{"compound": "nitrogen on the oxygen site with added fluorine near the interface of a-Al₂O₃ on a-InGaZnO₄", "system": "0.2 Å into the amorphous InGaZnO4 from interface 1", "method": "HSE06", "remark": "one site in one model; a metastable level; the glass itself may hold the carrier; this method missed its lab check", "E(0/-1) − E_V, with E_V of amorphous InGaZnO₄ [eV]": 2.61, "E(-1/-2) − E_V, with E_V of amorphous InGaZnO₄ [eV]": 2.41}
{"compound": "near-interfacial V_O in model 2 of an amorphous SiO₂/InGaZnO₄ bilayer, both layers amorphous", "system": "6.6 Å into the amorphous InGaZnO4 from interface 1, at a site bonded to 3 Ga + 1 In", "method": "HSE06", "remark": "one site in one model; a metastable level; the glass itself may hold the carrier; a nearby site is lower; a lower state of another sort isn't counted; a lower structure may be missing; this method missed its lab check", "E(+2/+1) − E_V, with E_V of amorphous InGaZnO₄ [eV]": 2.55, "conduction band minimum of amorphous InGaZnO₄ minus the (+2/+1) charge transition level [eV]": 0.08, "E(+2/+1) − E_V, with E_V of amorphous SiO₂ [eV]": 3.99, "conduction band minimum of amorphous SiO₂ minus the (+2/+1) charge transition level [eV]": 3.48}